* Ga-vacancy defect near the interface of a pseudomorphically strained Al0.5Ga0.5N epilayer on GaN(0001), 1.0 Å into the GaN from interface 1, the Ga face, (0001), of GaN against Al0.5Ga0.5N, at a site bonded to 4 N: HISS (remark: one site in one model; shallow levels aren't counted; the defect moves or rebonds away from this site; includes a wider rearrangement of the stack; a broken-symmetry spin state) equilibrium charge state with EF = E_VBM of GaN 3 e, q(EF = E_CBM), GaN -3 e
* F replacing N near the interface between an Al2O3 overlayer and GaN(0001), 4.7 Å into the GaN from interface 1, the Ga face, (0001), of GaN against Al2O3: HISS (remark: one site in one model; shallow levels aren't counted) equilibrium charge state with EF = E_VBM of GaN 2 e, q(EF = E_CBM), GaN 0.00 e
* H interstitial near the HfO2/GaN(0001) interface, 5.1 Å into the GaN from interface 2, the N face, (000-1), of GaN against HfO2, bonded to 1 N at charge +1, bonded to 3 Ga at charge -1: HISS (remark: one site in one model; shallow levels aren't counted) equilibrium charge state with EF = E_VBM of GaN 1 e, q(EF = E_CBM), GaN -1 e
* F on N's site with added H near the interface of SiO2 on the polar faces of GaN, 3.2 Å into the GaN from interface 1, the Ga face, (0001), of GaN against SiO2: HSE06 (remark: one site in one model; shallow levels aren't counted; its depth differs with its charge) equilibrium charge state with EF = E_VBM of GaN 3 e, q(EF = E_CBM), GaN 1 e
* an N dangling bond (backed by two Si) with Se in place of the N near the interface of Si3N4 on the polar faces of GaN, 2.5 Å into the amorphous Si3N4 from interface 2, the N face, (000-1), of GaN against Si3N4: HSE06 (remark: one site in one model; shallow levels aren't counted) equilibrium charge state with EF = E_VBM of GaN 2 e, q(EF = E_CBM), GaN 0.00 e
* a Ga vacancy near the interface of Al2SiO5 on GaN(0001), 1.5 Å into the GaN from interface 2, the N face, (000-1), of GaN against Al2SiO5, at a site bonded to 4 N: TASK (remark: one site in one model; shallow levels aren't counted; the defect moves or rebonds away from this site; includes a wider rearrangement of the stack) equilibrium charge state with EF = E_VBM of GaN 3 e, q(EF = E_CBM), GaN -3 e